Experiment gives B4C (R-3m) a band gap of 2.09 eV (boron carbide, exact stoichiometry not stated; later revised value).
Q: What does HSE06 give for B4C (#5)?
A: The computed lowest direct bandgap is 3.99 eV.

Q: What does HSE06 give for Mg4HgAl2Te8 (I-4m2)?
A: The computed lowest direct bandgap is 1.77 eV and the computed band gap including spin-orbit coupling is 1.53 eV.

Experiment gives ZnS (zincblende, F-43m) a band gap of 3.54 eV (300 K, direct).
Q: What does HSE06 give for ZnS (#55)?
A: The computed lowest direct bandgap is 3.47 eV.

Q: What does HSE06 give for HgGe2O5 (#15)?
A: The computed lowest direct bandgap is 2.97 eV and the computed band gap including spin-orbit coupling is 2.57 eV.

Task: estimate the HSE06 result for TlGa3O6 (Pna21).
Answer: computed lowest direct bandgap 2.74 eV and computed band gap including spin-orbit coupling 2.74 eV

Task: estimate the HSE06 result for ScInTeO6 (#150).
Answer: computed lowest direct bandgap 4.79 eV

In experiments on WO3 (P21/c), the smallest direct gap is 3.5 eV (direct optical gap, photoelectrochemical).
Q: What does HSE06 give for WO3 (#157)?
A: The computed lowest direct bandgap is 4.29 eV.

Q: What does HSE06 give for PbZn8Sn3O16 (#3)?
A: The computed lowest direct bandgap is 2.77 eV and the computed band gap including spin-orbit coupling is 2.78 eV.